Calculated properties

rev-vdW-DF2 on r2SCAN+rVV10 geometries gives the reaction Si-OH + H2 → Si-H + H2O of one molecule with one Si-OH bond in amorphous SiO2 with one OH group per six Si atoms (Si36O75H6 model) (at one typical 1.62 Å bond of the attacked SiO4 unit, leaving O attached to 1 H and 1 Si, its other bond at 116° to this one) (remark: barely checked against measurements; the glass is a bond-switching model; probably about 0.2 eV too low, to judge by coupled cluster on molecules) a TS energy (relative to the isolated molecule and bare glass) of 2.11 eV and an activation energy relative to the molecule's lowest-energy state next to the bond of 2.00 eV.

rev-vdW-DF2//r2SCAN+rVV10 predicts that the reaction O-H* + Ru(EtCp)2 → O-Ru(EtCp)* + EtCpH (Ru(EtCp)2 = bis(ethylcyclopentadienyl)ruthenium) at a full inhibitor layer of 2,2,6,6-tetramethyl-3,5-heptanedione (enol) (bound by Hthd + OH* → C11H19O2* + H2O; 1.4 per nm²) on a-SiO2 with a surface OH coverage of 4.1 per nm² (1.45 nm² supercell) (remark: not checked against measurements; one patch of a glass that a learned potential made; the reference layer relaxed to a lower form; the slab has a lower form) has a TS energy relative to separated reactants of 2.36 eV, an activation energy Ea referenced to the adsorbed state of 3.12 eV, a reaction energy from the separated reactants to the adsorbed products of 1.74 eV and a reaction energy including product desorption, relative to the separated reactants of 3.02 eV.